Calculated properties

Calculations on a two-dimensional crystal of InGaS2 (indium gallium sulfide) (+2% in-plane biaxial strain) with GGA-PBE (remark: doubtful) yield an ionization energy of 6.16 eV.

Calculations on W3MoO12 (tungsten molybdenum oxide) (R-3, rhombohedral) with GGA-PBE (remark: doubtful) yield a hole eff. mass (directional harmonic avg.) of 1.913 m₀.

Calculations on BaCuCoAs2 (barium copper cobalt arsenide) (I-4m2, tetragonal) with GGA-PBE yield a near-Fermi-level density of states (DOS, window half-width ≈ 0.2 eV) of 0.836 states/eV per atom, a spin polarisation in the vicinity of the Fermi level of -21.60 % and a maximum site-projected spin moment of 0.648 Bohr magnetons.

With GGA-PBE, we obtain for HfZr3O8 (hafnium zirconium oxide) (Immm, orthorhombic) an E_form of -3.45 eV per atom.

Calculations on W3MoS7Se (P3m1) (-1% uniaxial strain along [1-100]) with MACE-MPA-0+D3(BJ) (machine-learned potential) yield a volume per atom of 18.1 Å^3/atom.

With r2SCAN+SOC, we obtain for a two-dimensional crystal of TiSnSe4 (titanium tin selenide) (+3.2% in-plane biaxial strain) (remark: doubtful) a near-Fermi-level density of states (DOS, window half-width ≈ 0.2 eV) of 0.200 states/eV per atom.

With MACE-MPA-0 (machine-learned potential), we obtain for EuO (Fm-3m) (-1% uniaxial strain along [111]) an energy difference ΔE with respect to the unstrained lattice of 0.765 meV atom⁻¹ and an axial stress under uniaxial loading (tensile positive) of -1.490 GPa.

Calculations on Pb2Cs2Cl3Br3 (P-4m2, tetragonal) (ε_biax = +3% in the (001) plane, all other strains zero) with GGA-PBE (remark: doubtful) yield an energy difference ΔE with respect to the unstrained lattice of 10.03 meV atom⁻¹.